Calculated properties

Formula; Space group; Case; Functional; Remark; DOS within ~0.4 eV of E_F [states/eV per atom]
Zn₅PdSc₂; P2₁/m, no. 11; -; SCAN+rVV10; -; 0.419
Ag₄Pd₅Pt; P4/mmm, no. 123; -; DFT-PBEsol; -; 0.860
Ti2In; Cmcm; -; DFT-r2SCAN; -; 0.976
ZnV₇; R3̄m, no. 166; -; optB86b-vdW; -; 1.222
La₂Mg₆Si₃; P31m, no. 157; neutral V_La, 66-atom host supercell; vdW-DF2; -; 0.300
ruthenium(III) bromide; P6₃/mcm, no. 193; neutral Brᵢ, 24-atom host supercell; DFT-HSE06; doubtful: the run may have ended in a false, metastable or unconverged electronic or spin state; 0.265
Ta₂ZrHfGe₂; I4mm, no. 107; neutral Zr_Ta, 30-atom host supercell; WC; -; 0.534
MoSiC₂; R3m, no. 160; neutral V_C (next to 3 Mo and 1 Si), 32-atom host supercell; TM; -; 0.398